DFT results

Measurements on PdS (P42/m) find a formation enthalpy of -75 kJ/mol. Within HSE, vysotskite (PdS) in P42/m is found to have a ΔEf of -0.5 eV/atom. Au4CuSn4 in I-42m was studied in GGA-PBEsol, where its ΔEf equals -0.1 eV/atom. Within GGA-PBEsol, CuInOTe in P4/nmm is found to have a ΔEf of -0.6 eV/atom. K2NbBr4I2 in I4/mmm was studied in SOGGA, where its ΔEf equals -1.3 eV/atom. Within MACE-MPA-0 (machine-learned potential), WMn4 in I4/m (remark: doubtful: it relaxed to a cell whose proportions differ from the given one's by over 8%) is found to have a ΔEf of 0.1 eV/atom. NaLuTe2 in P-6m2 was studied in PET-OMAD-S (machine-learned potential), where its ΔEf equals -0.9 eV/atom. ordered W0.5Mo0.5PAs in Cm was studied in GGA-PBEsol, where its ΔEf equals -0.4 eV/atom. V2PdCu in P4/mmm was studied in RPA@r²SCAN, where its ΔEf equals -0.1 eV/atom. Ga2Si2O7 in C2/m was studied in r²SCAN, where its ΔEf equals -2.6 eV/atom. FeCo4Ga5 in P4/mmm was studied in GGA-PBEsol, where its ΔEf equals -0.3 eV/atom. Measurements on BaZrO3 (Pm-3m) find a formation enthalpy of -1779.5 kJ/mol (298 K). BZO in I4/mcm was studied in r²SCAN, where its ΔEf equals -3.7 eV/atom. Within rVV10, ordered ReSnS3.5Se0.5 in P3m1 is found to have a ΔEf of -0.3 eV/atom.